Simulation summary

PBEsol run on YSc3InN5 (Cm), -1% biaxial strain in the (010) plane finished: unit cell dimension a = 10.58 Å, unit-cell parameter b = 3.272 Å, c = 7.883 Å, ρ = 5.685 g/cm3, average distance from each atom to its closest neighbor = 2.215 Å, distance from nitrogen to the closest atom in its first coordination shell = 2.165 Å
PBEsol run on rhombohedral ScZnInO4 (R3m) finished: unit cell dimension a = 3.395 Å, c = 26.38 Å, ρ = 5.471 g/cm3, average distance from each atom to its closest neighbor = 2.025 Å, distance from indium to the closest atom in its first coordination shell = 2.204 Å, longest In bond length in the first coordination shell = 2.231 Å